Computed values

| compound | system | theory | remark | log10 of the uptake rate on TiN(100) over that on HfO2 (250 °C) |
|---|---|---|---|---|
| bare TiN(100) versus amorphous HfO2 with 6.7 OH per nm² | initial uptake of MoO2Cl2 after the inhibitor (dimethylamino)trimethylsilane (100 Pa; a full layer wherever it stays), 10 Pa precursor partial pressure | transition-state theory on optB88-vdW//r²SCAN+rVV10 (no better than guessing on published processes) | r2SCAN+rVV10 missed its lab check on sticking probabilities; first steps on ideal surfaces, not a film's selectivity; one patch of a glass that a learned potential made; this approach missed its lab check on selectivity | 2.3 |